With r2SCAN, we obtain for an O atom (bonded to 1 In, 1 Ga and 1 Zn; 3.36 Å from the defect) at interstitial H (charge -1; as a hydroxyl; nearest metals Zn at 2.6 Å, In at 2.8 Å, Ga at 2.9 Å, Ga at 2.9 Å and In at 3.1 Å) in low-density a-InGaZnO₄ (ρ = 5.53 g/cm³) (remark: not checked against measurements; a learned potential made the glass; it may ionize in a larger cell; metals trap two of the electrons, and in HSE06 such forms are almost never as stable as charge +1; without the cell's charged background, about 0.2 eV higher per unit of positive charge; with the core hole its sign may differ) an initial-state O 1s core-level binding energy shift relative to the O average in the defect-free film of -0.07 eV and an initial-state O 1s core-level binding energy shift relative to the same atom in the defect-free structure of 0.01 eV.